{"formula": "zincite (zinc monoxide)", "case": "Ta_Zn, atoms exchanged with reservoirs of the pure elements", "xc": "r2SCAN with HSE06 band edges", "remark": "an unsure finite-size correction; not checked against measurements", "defect formation energy with EF halfway between the VBM and CBM [eV]": -3.84, "thermodynamically stable charge state at EF = E_VBM + Eg/2 [e]": 3}
{"formula": "2H-tungsten(IV) selenide", "sg": "No. 194", "case": "Pd_W, atoms exchanged with reservoirs of the pure elements", "xc": "r2SCAN+rVV10 with HSE06 band edges", "remark": "not checked against measurements", "defect formation energy with EF halfway between the VBM and CBM [eV]": 3.66, "thermodynamically stable charge state at EF = E_VBM + Eg/2 [e]": 0.00}
{"formula": "beta-trisilicon tetranitride", "case": "Bi_Si, atoms exchanged with reservoirs of the pure elements", "xc": "HSE06", "remark": "not checked against measurements", "defect formation energy with EF halfway between the VBM and CBM [eV]": 7.61, "thermodynamically stable charge state at EF = E_VBM + Eg/2 [e]": -1, "defect formation energy of the +1 charge state for EF at the valence band edge [eV]": 6.51, "defect formation energy of the -1 charge state for EF at the valence band edge [eV]": 10.49, "defect formation energy of the -2 charge state for EF at the valence band edge [eV]": 15.34, "defect formation energy of the -3 charge state for EF at the valence band edge [eV]": 20.41}
{"formula": "CuAu-ordered Ga0.5Al0.5As", "sg": "No. 115", "case": "Ar_i, ordered alloy, elemental reference states for all atomic chemical potentials", "xc": "HSE06", "remark": "a lower state may be missing; not checked against measurements", "defect formation energy with EF halfway between the VBM and CBM [eV]": 4.75, "thermodynamically stable charge state at EF = E_VBM + Eg/2 [e]": 0.00, "defect formation energy of the 0 charge state for EF at the valence band edge [eV]": 4.75}
{"formula": "magnesium monoxide", "sg": "No. 225", "case": "Zr_Mg, atoms exchanged with reservoirs of the pure elements", "xc": "r2SCAN with HSE06 band edges", "remark": "not checked against measurements", "defect formation energy with EF halfway between the VBM and CBM [eV]": -0.32, "thermodynamically stable charge state at EF = E_VBM + Eg/2 [e]": 2}
{"formula": "ordered Ge0.25Si0.75", "sg": "No. 115", "case": "Li_Si, ordered alloy, 2g site coordinated by 2 Si and 2 Ge (mean distance 2.38 Å), elemental reservoirs", "xc": "r2SCAN with HSE06 band edges", "remark": "not checked against measurements", "defect formation energy with EF halfway between the VBM and CBM [eV]": 2.67, "thermodynamically stable charge state at EF = E_VBM + Eg/2 [e]": 0.00}
{"formula": "ordered Hf0.5Zr0.5O2", "sg": "No. 65", "case": "F_O, at the 4g Wyckoff position with 1 Hf and 2 Zr nearest neighbors averaging 2.10 Å, chemical potentials fixed at their pure-element values", "xc": "HSE06", "remark": "a lower state may be missing; not checked against measurements", "defect formation energy with EF halfway between the VBM and CBM [eV]": -1.03, "thermodynamically stable charge state at EF = E_VBM + Eg/2 [e]": 1, "defect formation energy of the +1 charge state for EF at the valence band edge [eV]": -3.69, "defect formation energy of the 0 charge state for EF at the valence band edge [eV]": 1.42, "defect formation energy of the -1 charge state for EF at the valence band edge [eV]": 6.67}
{"formula": "hexagonal La2O3", "sg": "P-3m1", "case": "interstitial B, with the pure elements as reservoirs", "xc": "HSE06", "remark": "a lower state may be missing; not checked against measurements", "defect formation energy with EF halfway between the VBM and CBM [eV]": -0.81, "thermodynamically stable charge state at EF = E_VBM + Eg/2 [e]": 3, "defect formation energy of the +3 charge state for EF at the valence band edge [eV]": -8.72, "defect formation energy of the -1 charge state for EF at the valence band edge [eV]": 7.60, "defect formation energy of the -3 charge state for EF at the valence band edge [eV]": 16.25}
{"formula": "tetragonal lead(II) titanate", "sg": "No. 99", "case": "Mo_i, atoms exchanged with reservoirs of the pure elements", "xc": "rev-vdW-DF2 with HSE06 band edges", "remark": "a lower state may be missing; an unsure finite-size correction; not checked against measurements", "defect formation energy with EF halfway between the VBM and CBM [eV]": 2.79, "thermodynamically stable charge state at EF = E_VBM + Eg/2 [e]": 4}
{"formula": "aluminium antimonide", "sg": "No. 216", "case": "Cr_Al, atoms exchanged with reservoirs of the pure elements", "xc": "rev-vdW-DF2 with HSE06 band edges", "remark": "not checked against measurements", "defect formation energy with EF halfway between the VBM and CBM [eV]": 2.16, "thermodynamically stable charge state at EF = E_VBM + Eg/2 [e]": 0.00}
{"formula": "HfO2", "sg": "P42/nmc", "case": "Si on O's site, with the pure elements as reservoirs", "xc": "r2SCAN with HSE06 band edges", "remark": "an unsure finite-size correction; not checked against measurements", "defect formation energy with EF halfway between the VBM and CBM [eV]": 2.25, "thermodynamically stable charge state at EF = E_VBM + Eg/2 [e]": 6}
{"formula": "cristobalite-like germanium(IV) selenide", "sg": "No. 122", "case": "Fe_Ge, atoms exchanged with reservoirs of the pure elements", "xc": "rev-vdW-DF2 with HSE06 band edges", "remark": "not checked against measurements", "defect formation energy with EF halfway between the VBM and CBM [eV]": 0.92, "thermodynamically stable charge state at EF = E_VBM + Eg/2 [e]": -1}
{"formula": "zinc-blende gallium monoarsenide", "sg": "No. 216", "case": "Rh_Ga, atoms exchanged with reservoirs of the pure elements", "xc": "rev-vdW-DF2 with HSE06 band edges", "remark": "not checked against measurements", "defect formation energy with EF halfway between the VBM and CBM [eV]": 1.71, "thermodynamically stable charge state at EF = E_VBM + Eg/2 [e]": 0.00}
{"formula": "β-Ga2O3", "sg": "C2/m", "case": "P on Ga's site, on the 4i site with 4 O neighbours at a mean 1.85 Å, with the pure elements as reservoirs", "xc": "rev-vdW-DF2 with HSE06 band edges", "remark": "not checked against measurements", "defect formation energy with EF halfway between the VBM and CBM [eV]": -1.62, "thermodynamically stable charge state at EF = E_VBM + Eg/2 [e]": 2}
{"formula": "monoclinic zirconium(IV) oxide", "sg": "No. 14", "case": "Ag_i, atoms exchanged with reservoirs of the pure elements", "xc": "rev-vdW-DF2 with HSE06 band edges", "remark": "a lower state may be missing; not checked against measurements", "defect formation energy with EF halfway between the VBM and CBM [eV]": 3.80, "thermodynamically stable charge state at EF = E_VBM + Eg/2 [e]": 1}
{"formula": "cubic diamond (carbon)", "case": "B_i, atoms exchanged with reservoirs of the pure elements", "xc": "HSE06", "remark": "a lower state may be missing; the guest may have taken a host atom's site; not checked against measurements", "defect formation energy with EF halfway between the VBM and CBM [eV]": 10.71, "thermodynamically stable charge state at EF = E_VBM + Eg/2 [e]": -1, "defect formation energy of the 0 charge state for EF at the valence band edge [eV]": 10.81, "defect formation energy of the -1 charge state for EF at the valence band edge [eV]": 13.36, "defect formation energy of the -2 charge state for EF at the valence band edge [eV]": 18.34}